DFT results

According to rev-vdW-DF2, NH2 adsorbed on Ru(10-15) precovered with 1.2 dmbd per nm² (1.69 nm² cell, dmbd: 2,3-dimethylbutadiene) has a net Bader charge of the adsorbate of -0.36 e, a ΔΦ_ads of -0.15 eV and a highest harmonic vibrational frequency of the adsorbate of 3449 cm^-1.